Formula & Symmetry & Case & Method & Remark & Result \\
\hline
intermetallic Ru2ZnAl3(1 0 1) surface & P4/mmm, No. 123 & 11.7 Å slab & HSE06 & doubtful: it includes the strain energy of another functional's geometry & specific surface energy 2.41 J m-2 \\
SnGe6STe6 & Cm, No. 8 & point defect O_i (q = 0), 42-site supercell, all Δμ = 0 relative to the elemental phases & LDA & doubtful: it includes the strain energy of another functional's geometry & defect formation energy -1.29 eV \\
In5Ga2Sn4 & C2/m & neutral Ga vacancy, 33-atom cell, from the pure elements & r2SCAN & - & defect formation energy 0.04 eV \\
magnesium cadmium zinc telluride (MgCdZn3Te5) & R3m, No. 160 & (11-20)-oriented surface, 6.6 Å slab & r2SCAN & - & specific surface energy 0.32 J m-2 \\
zirconium tantalum sulfide (Zr3TaS8) & R-3m, No. 166 & sheet, 1-layer & r²SCAN+D3(BJ)-ATM & - & density of states within about 0.2 eV of the Fermi energy 0.405 states/eV per atom \\
intermetallic CoCu3(11-20) surface & P-6m2, No. 187 & 5.0 Å slab & EAM (force field) & - & specific surface energy 1.84 J m-2 \\
intermetallic TiPd12Sn3 & P4/mmm, No. 123 & point defect Sb_Sn (site 2 of 2), 1 out of 6 & r2SCAN & - & substitutional energy 0.52 eV \\
B2PSb(11-20) surface & R3m, No. 160 & 5.2 Å slab & TM & doubtful: it includes the strain energy of another functional's geometry & specific surface energy 1.34 J m-2 \\
intermetallic VZnHgGa & Pmmm, No. 47 & - & r²SCAN+SOC & - & density of states within about 0.4 eV of the Fermi energy 0.454 states/eV per atom; E_mix (ref. VZn2Ga and VHg2Ga, both P4/mmm) 11.48 meV/atom \\
Rb3K2AgSb2 & R-3m & - & MACE-MPA-0 (machine-learned potential) & - & isotropic shear modulus μ (Hill approximation) 6.15 GPa; VRH Young's modulus 16.31 GPa; elastic constant C11 27.50 GPa; elastic constant C12 11.74 GPa; elastic constant C13 5.42 GPa; elastic constant C33 40.10 GPa \\
GaGeO3 & P-31m & - & mBJ & - & directionally averaged hole effective mass (harmonic mean) 1.057 m₀ \\
Ta2Nb2CN3 & P-3m1, No. 164 & - & r2SCAN & - & unit-cell parameter a 3.114 Å; lattice constant c 10.52 Å; D_calc 11.32 g/cc; mean nearest-neighbour distance 2.180 Å; shortest interatomic distance 2.159 Å \\